Computed values

| Formula | Space group | Case | Method | Remark | Result |
|---|---|---|---|---|---|
| Ca3MgO8 | R-3 | - | PBEsol | - | directionally averaged hole effective mass (harmonic mean) 1.812 m_e; energy relative to the composition-weighted average of MgO2 and CaO2 in their Pa-3 forms 19.59 meV per atom |
| CrRh2Se4 | P-1 | Ir_Rh defect, 1 out of 8 | vdW-DF | doubtful: it includes the strain energy of another functional's geometry | ΔE_sub 0.80 eV |
| AlNbO4 | C2/c | - | HSE06 | - | theoretical band gap E_g 4.31 eV |
| Pd12Ag3Cu | P4/mmm | neutral Pd-on-Ag antisite (site 1 of 2), 32-atom cell | r2SCAN | - | mean outward relaxation of the nearest neighbours around the defect -0.015 Å; maximum host-atom displacement 0.023 Å |
| Rb2BaSn2Se4(010) surface | C2/m | t_film = 8.5 Å | r2SCAN | - | theoretical band gap E_g 1.55 eV |
| Hf2TiMoSi2 | P21/m | - | PBEsol | - | bulk modulus B_0 173 GPa |
| B1 hafnium nitride | - | - | TASK | - | DOS within ~0.4 eV of E_F 0.261 states/eV per atom |
| Ti5In2Bi | I4/mmm | Ag_In defect, 1 out of 8 | r²SCAN+SOC | doubtful: it includes the strain energy of another functional's geometry | ΔE_sub 0.75 eV |
| Rh3Co7 | Cm | Ag_Rh defect (next to 10 Co and 2 Rh), 1 out of 9 | PBEsol | doubtful: it relaxed to a cell whose proportions differ from the given one's by over 8% | DOS within ~0.4 eV of E_F 1.149 states/eV per atom; electron spin polarization in an energy window around E_F -22.55 %; net spin magnetization integrated over the cell 40.02 μ_B; maximum atom-resolved spin moment 1.816 μ_B |
| BaIrRhB2 | I-4m2 | neutral Ba_i defect, periodic cell with 25 atoms | HSE06 | - | DOS within ~0.4 eV of E_F 0.276 states/eV per atom |
| CoPtSe4 | - | Ga_Co defect in a sheet, 1 out of 6 | HSE06 | - | workfunction 6.09 eV |
| LiCaSn | P-6m2 | - | mBEEF | doubtful: it includes the strain energy of another functional's geometry | E_f -0.59 eV/atom |